Simulation summary

TaSnF6 (Fm-3m, no. 225) by DFT (PBEsol) => DOS near EF (about ±0.2 eV) 1.423 states/eV per atom, single-crystal elastic constant C11 69.75 GPa, single-crystal elastic constant C12 20.35 GPa, single-crystal elastic constant C44 -6.21 GPa
NiTa (P4/nmm, no. 129) by HSE06 hybrid DFT => DOS near EF (about ±0.2 eV) 0.413 states/eV per atom, average vF 5.692 10⁵ m/s
AgAuZrMg (F-43m, no. 216) by r²SCAN+SOC => DOS near EF (about ±0.2 eV) 0.450 states/eV per atom, average vF 4.793 10⁵ m/s
NbN (Pm-3m, no. 221) by r²SCAN+rVV10 => DOS near EF (about ±0.2 eV) 0.795 states/eV per atom
LiAg2Al (Fm-3m) by WC => DOS near EF (about ±0.2 eV) 0.270 states/eV per atom, average vF 12.25 10⁵ m/s
Ga3AsS2 (Immm) by DFT-LDA => DOS near EF (about ±0.2 eV) 0.258 states/eV per atom
Nb3RuN4 (P-3m1) by r2SCAN meta-GGA => DOS near EF (about ±0.2 eV) 0.600 states/eV per atom
Hf4SbC2As (P-6m2, no. 187) by DFT (PBEsol) => DOS near EF (about ±0.2 eV) 0.451 states/eV per atom, G_VRH 85.49 GPa, Young's modulus E in the Hill approximation 218.8 GPa, single-crystal elastic constant C11 240.3 GPa, single-crystal elastic constant C12 123.7 GPa, single-crystal elastic constant C13 119.1 GPa
AlNi5As (P4/mmm, no. 123) by optB86b-vdW => DOS near EF (about ±0.2 eV) 0.215 states/eV per atom
D1a Ni4Mo, -1.5% isotropic strain within the (001) plane by r2SCAN meta-GGA => DOS near EF (about ±0.2 eV) 1.014 states/eV per atom, energy difference ΔE with respect to the unstrained lattice 4.743 meV atom⁻¹, average in-plane stress (σxx + σyy)/2 (tensile > 0) -4.415 GPa
InAu2SnSb2 (P-4m2, no. 115) by TPSS (remark: doubtful) => DOS near EF (about ±0.2 eV) 0.526 states/eV per atom
NiCuIn4 (P4/mmm), on the lattice of NiAgIn4 by rMS-RPBEl => DOS near EF (about ±0.2 eV) 0.390 states/eV per atom
ZrNbSiC (P63mc), on the lattice of ZrNbAlC by DFT-LDA => DOS near EF (about ±0.2 eV) 0.407 states/eV per atom
NbSn2Te6 (C2/m, no. 12) by rev-vdW-DF2 => DOS near EF (about ±0.2 eV) 0.587 states/eV per atom
CuNb (P4/mmm, no. 123) by DFT-LDA => DOS near EF (about ±0.2 eV) 0.890 states/eV per atom, average vF 5.009 10⁵ m/s
CdZr2Mg2 (I4/mmm, no. 139) by r²SCAN+rVV10+SOC => DOS near EF (about ±0.2 eV) 0.837 states/eV per atom